Calculated properties

Q: What does MACE-MPA-0 (machine-learned potential) give for Sn4PbMgSeS5 (space group Pm) (remark: doubtful: the cell and its end members may not have kept one structure)?
A: The energy of mixing from MgPbSn4Se6 and MgPbSn4S6 in the P2/m structure is -1.818 meV/atom.

Task: estimate the HSE06 hybrid DFT result for MgPbSn4Se5S (space group Pm) (remark: doubtful: it includes the strain energy of another functional's geometry).
Answer: energy of mixing from MgPbSn4Se6 and MgPbSn4S6 in the P2/m structure -4.311 meV/atom